Computed values

We ran r2SCAN on an O atom (neighbours Ga at 1.84 Å (which has 4 O), Zn at 1.88 Å (3 O), In at 2.15 Å (5 O); 2.98 Å from the defect) at an O vacancy (charge +2; the missing O was bonded to 1 In, 1 Ga and 1 Zn; nearest metals In at 2.2 Å, Zn at 2.2 Å, Ga at 2.8 Å, Zn at 3.1 Å and In at 3.5 Å) in low-density a-InGaZnO4 model with ρ = 5.24 g·cm⁻³ (remark: such values missed their lab check; a learned potential made the glass; includes a lasting rearrangement of the glass) and found that its NQCC C_Q for ¹⁷O is 5.87 MHz and its asymmetry parameter η of the electric field gradient tensor is 0.31.